Simulation summary

Ti(HCl)(NH2) adsorbed on N/Ti-terminated TiN(100); RPBE//rev-vdW-DF2 (remark: the same calculation in rev-vdW-DF2 missed its lab check; some starts fell apart, so it may be short-lived); ΔE$_{f}$ [Ti(s), HCl(g), NH$_{3}$(g), H$_{2}$(g) reference]: 0.78 eV
O-site F dopant in amorphous InGaZnO (In/Ga/Zn = 5/1/3), at an O site originally bonded to Ga at 1.92 Å, Zn at 2.14 Å, In at 2.26 Å, In at 2.28 Å, Fermi level at the conduction band minimum, against ½F2 and ½O2; HISS (remark: a learned potential made the glass; not checked against measurements; one site in one model); formation energy of the defect in the +1 charge state: -0.40 eV; formation energy of the defect in the -1 charge state: 0.44 eV
CH$_{3}$CH$_{2}$O* on CO-precovered Rh(111), 9.9 CO nm⁻², 1.01 nm² cell; RPBE//rev-vdW-DF2 (remark: the same calculation in rev-vdW-DF2 missed its lab check on clean surfaces); ΔE$_{f}$ (vs. CH$_{4}$(g), H$_{2}$O(g), H$_{2}$(g)): 3.38 eV; E$_{ads}$ − E$_{ads}$(clean surface), positive if weaker: 1.05 eV
Al(CH3CH(CH2)CH3)(hfac) adsorbed on Al-terminated θ-CuAl2(001), hfac: hexafluoroacetylacetonate; r2SCAN+rVV10//rev-vdW-DF2 (remark: the same calculation in rev-vdW-DF2 missed its lab check); formation energy with Al(s), CH$_{4}$(g), H$_{2}$O(g), HF(g) and H$_{2}$(g) as reference species: 8.87 eV
AlH$_{3}$Br adsorbed on the W(110) surface; rev-vdW-DF2 (remark: this method missed its lab check); formation energy (reference species: Al(s), HBr(g), H$_{2}$(g)): -4.08 eV
CH3CHCHC adsorbed on Ru(10-15); RPBE//rev-vdW-DF2 (remark: the same calculation in rev-vdW-DF2 missed its lab check); formation energy ΔE$_{f}$ with respect to gaseous CH$_{4}$ and H$_{2}$: 3.67 eV
holes self-trapped as a peroxide in the +2 charge state in amorphous indium gallium oxide (In:Ga atomic ratio 3:1), on atoms within a few Å of an O site at the top of the valence band, originally bonded to In at 2.01 Å, In at 2.09 Å, In at 2.11 Å, Fermi level at the conduction band minimum, against the perfect film; HSE06 hybrid DFT (remark: a learned potential made the glass; not checked against measurements, and a related check on crystals missed; one site in one model); formation energy of the defect in the +2 charge state: 2.30 eV
CH$_{3}$CH$_{2}$CH$_{2}$C* on Si-terminated C54-TiSi$_{2}$(111); RPBE//rev-vdW-DF2 (remark: the same calculation in rev-vdW-DF2 missed its lab check); formation energy ΔE$_{f}$ with respect to gaseous CH$_{4}$ and H$_{2}$: 4.19 eV
adsorbed CH$_{2}$NCH on Si-terminated NiSi$_{2}$(111); RPBE//rev-vdW-DF2 (remark: the same calculation in rev-vdW-DF2 missed its lab check; the surface itself rearranges); ΔE$_{f}$ (vs. CH$_{4}$(g), NH$_{3}$(g), H$_{2}$(g)): 3.99 eV
Al(C$_{2}$H$_{5}$)F adsorbate on the Al/Ni-terminated NiAl(110) facet; rev-vdW-DF2 (remark: this method missed its lab check); ΔE$_{f}$ [Al(s), CH$_{4}$(g), HF(g), H$_{2}$(g) reference]: -1.38 eV
O$_{2}$_i molecule in a-In-Ga-Zn-O at an In:Ga:Zn atomic ratio of 1:3:6, at a site beside a void where it rests at charge 0 as a triplet O2 molecule, with O bonded to Zn at 2.32 Å, and O bonded to no metal, Fermi level at the conduction band minimum, against O2 gas; r2SCAN meta-GGA (remark: a learned potential made the glass; not checked against measurements, and a related check on crystals missed; without dispersion; one site in one model; includes a lasting rearrangement of the glass); formation energy of the defect in the -2 charge state: -0.77 eV
substitutional N on the O site in amorphous In-Zn-O (In:Zn = 1:2), at an O site originally bonded to Zn at 2.00 Å, In at 2.08 Å, Zn at 2.09 Å, In at 2.09 Å, Fermi level at the conduction band minimum, against ½N2 and ½O2; DD-PBE0 (remark: a learned potential made the glass; not checked against measurements, and a related check on crystals missed; one site in one model; may include the glass's own relaxation); formation energy of the defect in the +1 charge state: 5.03 eV; formation energy of the defect in the -1 charge state: 3.76 eV
Cl-precovered Mo(110) (8.9 Cl per nm²) with adsorbed SiH$_{3}$, 1.12 nm² cell; optB88-vdW//rev-vdW-DF2 (remark: the same calculation in rev-vdW-DF2 missed its lab check on clean surfaces; the layer rearranges into a higher form than its reference, and a lower one may exist); formation energy ΔE$_{f}$ with respect to gaseous SiH$_{4}$ and H$_{2}$: 0.33 eV; E$_{ads}$ − E$_{ads}$(clean surface), positive if weaker: 2.29 eV
SiHCl$_{2}$ on Si-terminated RhSi(011) (MnP prototype, axes b < a < c); r2SCAN+rVV10//rev-vdW-DF2 (remark: the same calculation in rev-vdW-DF2 missed its lab check; some starts fell apart, so it may be short-lived); ΔE$_{f}$ (vs. HCl(g), SiH$_{4}$(g), H$_{2}$(g)): -3.23 eV
near-interface hydrogen interstitial in HfO$_{2}$/SiO$_{2}$/strained Si$_{0.5}$Ge$_{0.5}$(001) (lattice-matched in plane to Si), 0.3 Å into the Si0.5Ge0.5 from interface 1, the upper (001) face of Si0.5Ge0.5 against SiO2, bonded to 1 Ge + 1 Si at charge +1, bonded to 1 Si at charge -1, Fermi level at the VBM of Si0.5Ge0.5, against H2 molecules; HSE06 hybrid DFT (remark: one site in one model; a lower state of another sort isn't counted; not checked against measurements); formation energy, charge state 0: 1.35 eV
V_O in a-InGaZnO$_{4}$, mean over 5 sites with 2 In + 1 Ga + 1 Zn around the O site, Fermi level at the conduction band minimum, against ½O2; HSE06 hybrid DFT (remark: a learned potential made the glass; not checked against measurements); formation energy of the defect in the +2 charge state: 3.62 eV
SiOC(CH3)(CHC(CH3)(O)) adsorbed on Co(0001); rev-vdW-DF2 (remark: this method missed its lab check; some starts fell apart, so it may be short-lived); formation energy referenced to gas-phase CH$_{4}$, H$_{2}$O, SiH$_{4}$ and H$_{2}$: 3.38 eV
CH$_{2}$CCHCHCHCHCC adsorbed on Si-terminated PtSi(011) (axes b < a < c); r2SCAN+rVV10//rev-vdW-DF2 (remark: the same calculation in rev-vdW-DF2 missed its lab check); formation energy ΔE$_{f}$ with respect to gaseous CH$_{4}$ and H$_{2}$: 10.60 eV
adsorbed CHNH on Al-terminated Al$_{3}$Ta(110); optB88-vdW//rev-vdW-DF2 (remark: the same calculation in rev-vdW-DF2 missed its lab check); ΔE$_{f}$ (vs. CH$_{4}$(g), NH$_{3}$(g), H$_{2}$(g)): 1.32 eV
Sc(cyclo[CCHCHCHCH])Cp adsorbed on Sc/Si-terminated ScSi(010) (axes c < a < b); r2SCAN+rVV10//rev-vdW-DF2 (remark: the same calculation in rev-vdW-DF2 missed its lab check; the program warned about an electronic state); formation energy (reference species: Sc(s), CH$_{4}$(g), H$_{2}$(g)): 8.99 eV
near-interfacial H_i defect in an a-Al$_{2}$O$_{3}$/a-InGa$_{3}$Zn$_{2}$O$_{8}$ stack, 0.6 Å into the amorphous Al2O3 from interface 1, bonded to 1 O at charge +1, bonded to 2 O at charge -1, Fermi level at the VBM of amorphous InGa3Zn2O8, against H2 molecules; HSE06 hybrid DFT (remark: one site in one model; not checked against measurements); formation energy, charge state +1: -3.31 eV
adsorbed CHNH on Si-terminated TaSi$_{2}$(10$\bar{1}$2); r2SCAN+rVV10//rev-vdW-DF2 (remark: the same calculation in rev-vdW-DF2 missed its lab check); ΔE$_{f}$ (vs. CH$_{4}$(g), NH$_{3}$(g), H$_{2}$(g)): 1.00 eV
O-site F dopant in amorphous InGaZnO (In/Ga/Zn = 2/3/1), at an O site originally bonded to Ga at 1.85 Å, Ga at 2.02 Å, In at 2.09 Å, Fermi level at the conduction band minimum, against ½F2 and ½O2; HSE06 (relaxed in HSE06) (remark: a learned potential made the glass; not checked against measurements; one site in one model); formation energy of the defect in the +1 charge state: -1.53 eV; formation energy of the defect in the -1 charge state: 0.92 eV
N$_{2}$_i molecule in a-In-Ga-Zn-O at an In:Ga:Zn atomic ratio of 2:1:3, mean over sites beside voids, Fermi level at the conduction band minimum, against N2 gas; DD-PBE0 (remark: a learned potential made the glass; not checked against measurements; without dispersion); formation energy of the defect in the 0 charge state: 1.79 eV
O interstitial in amorphous In-Ga-O (In:Ga = 2:1), at a site where it rests at charge 0 as a peroxide ion, with O bonded to Ga at 1.98 Å, In at 2.26 Å, and O bonded to In at 2.22 Å, In at 2.24 Å, Fermi level at the conduction band minimum, against ½O2; HISS (remark: a learned potential made the glass; not checked against measurements, and a related check on crystals missed; one site in one model); formation energy of the defect in the 0 charge state: 0.96 eV; formation energy of the defect in the -2 charge state: -1.50 eV
OH adsorbed on Si-terminated CoSi2(111) precovered with 16.1 Si per nm², 1.12 nm² cell; optB88-vdW//rev-vdW-DF2 (remark: the same calculation in rev-vdW-DF2 missed its lab check on clean surfaces); formation energy ΔE$_{f}$ with respect to gaseous H$_{2}$O and H$_{2}$: -1.13 eV; E$_{ads}$ − E$_{ads}$(clean surface), positive if weaker: -0.37 eV
Al(CH$_{3}$CH(CH$_{2}$)CH$_{3}$)2Cp adsorbed on the Al/Sc-terminated Al$_{3}$Sc(111) surface; optB88-vdW//rev-vdW-DF2 (remark: the same calculation in rev-vdW-DF2 missed its lab check); formation energy referenced to the free CpAl(CH$_{3}$CH(CH$_{2}$)CH$_{3}$)2 molecule: -1.68 eV; formation energy (reference species: Al(s), CH$_{4}$(g), H$_{2}$(g)): 8.99 eV
Si-terminated TiSi(210) (lattice constants b < c < a) with adsorbed SiHI; rev-vdW-DF2 (remark: this method missed its lab check); ΔE$_{f}$ (vs. SiH$_{4}$(g), HI(g), H$_{2}$(g)): -1.88 eV
O-site Cl dopant in amorphous InGaZnO (In/Ga/Zn = 4/1/1), at an O site originally bonded to In at 2.12 Å, In at 2.15 Å, In at 2.17 Å, In at 2.20 Å, Fermi level at the conduction band minimum, against ½Cl2 and ½O2; HISS (remark: a learned potential made the glass; not checked against measurements; one site in one model); formation energy of the defect in the +1 charge state: 2.53 eV
self-trapped holes (a peroxide at charge +2) in amorphous In-Ga-Zn oxide (In:Ga:Zn = 2:1:2), on atoms within a few Å of an O site at the top of the valence band, originally bonded to Zn at 1.97 Å, Zn at 2.01 Å, In at 2.12 Å, In at 2.15 Å, Fermi level at the conduction band minimum, against the perfect film; r2SCAN meta-GGA (remark: a learned potential made the glass; not checked against measurements, and a related check on crystals missed; one site in one model; the holes would rather be in the valence band); formation energy of the defect in the +2 charge state: 3.36 eV
adsorbed atomic Nb on Si-terminated NbSi$_{2}$(10$\bar{1}$2); rev-vdW-DF2 (remark: this method missed its lab check; the surface itself rearranges); formation energy with solid elemental Nb as reference: 0.30 eV
an O vacancy near the interface of amorphous HfO2 on amorphous InGaZn4O7, 5.5 Å into the amorphous InGaZn4O7 from interface 1, at a site bonded to 1 In + 3 Zn, Fermi level at the VBM of amorphous InGaZn4O7, against O2 molecules; HSE06 hybrid DFT (remark: one site in one model; a nearby site is lower; a lower state of another sort isn't counted; not converged with the cell's size; a lower structure may be missing; not checked against measurements); formation energy, charge state +2: -1.20 eV